α-cristobalite SiO2(101) with 4.9 single silanols per nm², band of the O-H stretch of hydrogen-bonded OH bonded to Si (the lower in wavenumber of 2 such; one mode per cell) at the reacting site after the step O-H* + Hf(OiPr)4 → O-Hf(OiPr)3* + iPrOH, 1.6 nm² cell by rev-vdW-DF2 (remark: not checked against measurements; the product may have lower forms) => surface-normal component of the infrared intensity per cell 200 km/mol
m-HfO₂, Ca_Hf–Nb_Hf pair, charge -2, spin 1/2, about C1 symmetry, nucleus: O with 3 Hf at 2.08 to 2.28 Å and 1 Nb at 2.27 Å, 2.27 Å from the atom with the most spin by DD-PBE0 on HSE06 geometries => isotropic hyperfine parameter a for ¹⁷O -0.32 MHz, anisotropic ¹⁷O hyperfine coupling constant b (A∥ = a + 2b) -3.17 MHz, net spin within the atom's Voronoi cell 0.030 electrons